DFT results

formula & space group & method & remark & result & measured \\
\hline
ZrCo₂RuB & P4/mmm & r²SCAN & - & elastic constant (C11) 397 GPa; elastic constant (C12) 105 GPa; elastic constant (C13) 98.3 GPa; elastic constant (C33) 458 GPa; elastic constant (C44) 94.5 GPa; elastic constant (C66) 80.8 GPa & - \\
C₆H₄Cl₂N₂Ni & Pnma & r2SCAN+rVV10 & elastically unstable & elastic constant (C44) -1.6 GPa; elastic constant (C55) 6.3 GPa; elastic constant (C66) 0.4 GPa & - \\
Dy₂Co(SO₄)₂(TeO₃)₂ & P-1 & r2SCAN+U & - & elastic constant (C44) 40.5 GPa; elastic constant (C55) 40.8 GPa; elastic constant (C66) 25.7 GPa; elastic constant (C14) 6.6 GPa; elastic constant (C15) -13.3 GPa; elastic constant (C16) 18.5 GPa & - \\
KCuC₂ & P4₂/mmc & r²SCAN & - & elastic constant (C11) 196 GPa; elastic constant (C12) 4.2 GPa; elastic constant (C13) 8.0 GPa; elastic constant (C33) 16.6 GPa; elastic constant (C44) 3.5 GPa; elastic constant (C66) 1.8 GPa & - \\
Ca₂LaCu₂Al₇ & R-3m & r²SCAN & - & elastic constant (C11) 140 GPa; elastic constant (C12) 38.1 GPa; elastic constant (C13) 44.2 GPa; elastic constant (C33) 149 GPa; elastic constant (C44) 61.5 GPa; elastic constant (C14) -2.4 GPa & - \\
Y₃RhIr₂Sn₃ & P-62m & r²SCAN & - & elastic constant (C11) 201 GPa; elastic constant (C12) 80.9 GPa; elastic constant (C13) 104 GPa; elastic constant (C33) 145 GPa; elastic constant (C44) 64.3 GPa & - \\
KOH·4H₂O & P2₁/c & r2SCAN+rVV10 & - & elastic constant (C44) 10.0 GPa; elastic constant (C55) 9.6 GPa; elastic constant (C66) 7.1 GPa; elastic constant (C15) -1.5 GPa; elastic constant (C25) 1.9 GPa; elastic constant (C35) 2.8 GPa & - \\
C₈H₁₄N₄O & P-1 & r2SCAN+rVV10 & - & elastic constant (C45) -0.2 GPa; elastic constant (C46) 0.3 GPa; elastic constant (C56) 0.5 GPa & - \\
Ba₃PtAl₁₀O₂₀ & C2/m & r²SCAN & - & elastic constant (C44) 83.3 GPa; elastic constant (C55) 78.6 GPa; elastic constant (C66) 58.9 GPa; elastic constant (C15) 5.4 GPa; elastic constant (C25) 10.1 GPa; elastic constant (C35) -9.4 GPa & - \\
Ca₆Au₅ & Immm & r²SCAN & - & elastic constant (C44) 16.6 GPa; elastic constant (C55) 21.3 GPa; elastic constant (C66) 16.2 GPa & - \\
Sr3Mg3Zn8 & Immm & r²SCAN & - & elastic constant (C11) 95.5 GPa; elastic constant (C12) 40.1 GPa; elastic constant (C13) 13.1 GPa; elastic constant (C22) 62.2 GPa; elastic constant (C23) 27.5 GPa; elastic constant (C33) 90.9 GPa & - \\
Ag₂CuGeTe₄ & I-4 & r2SCAN+rVV10 & - & elastic constant (C11) 64.0 GPa; elastic constant (C12) 49.3 GPa; elastic constant (C13) 47.5 GPa; elastic constant (C33) 59.5 GPa; elastic constant (C44) 16.3 GPa; elastic constant (C66) 20.0 GPa & - \\
Ca₇MgZn₂ & I4/mmm & r²SCAN & - & elastic constant (C11) 32.1 GPa; elastic constant (C12) 24.5 GPa; elastic constant (C13) 13.9 GPa; elastic constant (C33) 41.4 GPa; elastic constant (C44) 11.8 GPa; elastic constant (C66) 22.9 GPa & - \\
Ca₃Cr₂Si₃O₁₂ & Ia-3d & r2SCAN+U & - & elastic constant (C11) 310 GPa; elastic constant (C12) 86.6 GPa; elastic constant (C44) 86.0 GPa & C11 304 GPa (uvarovite, garnet, single crystal, 298 K), C12 91 GPa (uvarovite, garnet, single crystal, 298 K), C44 84 GPa (uvarovite, garnet, single crystal, 298 K) \\
Mg₂NiPd & P4/mmm & r²SCAN & - & elastic constant (C11) 123 GPa; elastic constant (C12) 84.4 GPa; elastic constant (C13) 89.6 GPa; elastic constant (C33) 124 GPa; elastic constant (C44) 70.5 GPa; elastic constant (C66) 71.0 GPa & - \\
FeNi4Pt & Cmmm & r²SCAN & - & elastic constant (C11) 302 GPa; elastic constant (C12) 178 GPa; elastic constant (C13) 175 GPa; elastic constant (C22) 288 GPa; elastic constant (C23) 171 GPa; elastic constant (C33) 308 GPa & - \\
Hg₂P₂O₇·2H₂O & P-1 & r²SCAN & - & elastic constant (C11) 47.7 GPa; elastic constant (C12) 26.4 GPa; elastic constant (C13) 29.1 GPa; elastic constant (C22) 77.1 GPa; elastic constant (C23) 43.2 GPa; elastic constant (C33) 74.4 GPa & - \\
Zr2Zn & I4/mcm & r²SCAN & - & elastic constant (C11) 177 GPa; elastic constant (C12) 56.5 GPa; elastic constant (C13) 80.4 GPa; elastic constant (C33) 156 GPa; elastic constant (C44) 13.9 GPa; elastic constant (C66) 61.5 GPa & - \\
Sc₆IrPd₅ & Cmmm & r²SCAN & - & elastic constant (C44) 49.7 GPa; elastic constant (C55) 49.3 GPa; elastic constant (C66) 33.0 GPa & - \\
CoRuF6 & R-3 & r2SCAN+U & - & elastic constant (C15) 1.9 GPa & - \\
TaTeSe & P2₁/m & r2SCAN+rVV10 & - & elastic constant (C46) -6.0 GPa & - \\
theta-Fe4Al13 & C2/m & r²SCAN & - & elastic constant (C46) 0.2 GPa & - \\
C26H14Cl2N2O4 & P-1 & r2SCAN+rVV10 & - & elastic constant (C11) 16.1 GPa; elastic constant (C12) 9.8 GPa; elastic constant (C13) 5.8 GPa; elastic constant (C22) 16.4 GPa; elastic constant (C23) 15.1 GPa; elastic constant (C33) 244 GPa & - \\
NiCu₂Zn₃ & P-3m1 & r²SCAN & - & elastic constant (C11) 253 GPa; elastic constant (C12) 110 GPa; elastic constant (C13) 77.4 GPa; elastic constant (C33) 281 GPa; elastic constant (C44) 38.1 GPa; elastic constant (C14) 46.8 GPa & - \\
Ba₂NbN₃ & C2/c & r²SCAN & - & elastic constant (C46) -0.8 GPa & - \\
HfIr4Zn2Sn & P4/mmm & r²SCAN & - & elastic constant (C11) 320 GPa; elastic constant (C12) 151 GPa; elastic constant (C13) 208 GPa; elastic constant (C33) 253 GPa; elastic constant (C44) 104 GPa; elastic constant (C66) 122 GPa & - \\
C₁₃H₁₁Cl₂NO₂S & P-1 & r2SCAN+rVV10 & - & elastic constant (C44) 4.0 GPa; elastic constant (C55) 4.8 GPa; elastic constant (C66) 6.1 GPa; elastic constant (C14) 0.9 GPa; elastic constant (C15) 0.3 GPa; elastic constant (C16) 3.2 GPa & - \\
NiRhF6 & P312 & r2SCAN+U & - & elastic constant (C11) 119 GPa; elastic constant (C12) 52.2 GPa; elastic constant (C13) 66.6 GPa; elastic constant (C33) 141 GPa; elastic constant (C44) 57.4 GPa; elastic constant (C15) 5.1 GPa & - \\
YHfAl & P4/nmm & r²SCAN & - & elastic constant (C11) 106 GPa; elastic constant (C12) 68.0 GPa; elastic constant (C13) 40.4 GPa; elastic constant (C33) 134 GPa; elastic constant (C44) 33.1 GPa; elastic constant (C66) 59.8 GPa & - \\
Pd4Au3Ge & I4/mmm & r²SCAN & - & elastic constant (C11) 196 GPa; elastic constant (C12) 130 GPa; elastic constant (C13) 162 GPa; elastic constant (C33) 180 GPa; elastic constant (C44) 51.7 GPa; elastic constant (C66) 18.0 GPa & - \\
Cu₃Ni(OH)₆Cl₂ & R-3m & r2SCAN+U & - & elastic constant (C11) 110 GPa; elastic constant (C12) 50.3 GPa; elastic constant (C13) 64.9 GPa; elastic constant (C33) 107 GPa; elastic constant (C44) 33.1 GPa; elastic constant (C14) 16.4 GPa & - \\
La6Sn2SbSe3 & C2/m & r2SCAN+rVV10 & - & elastic constant (C46) -10.0 GPa & - \\